DFT results

Compound	Space group	System	Theory	Remark	Total magnetic moment per atom [μB/atom]
CsOsF6	R-3m	-	r2SCAN+SOC	-	0.36
ScTiMn2	P4/mmm	-	r2SCAN-L	doubtful	0.66
FeRh3Ni3	I4mm	on the lattice of FeCo3Ni3	hybrid DFT (HSE06)	-	1.22
Co2AuCuN	P4/mmm	-	DFT (r2SCAN)	not the ground state	0.00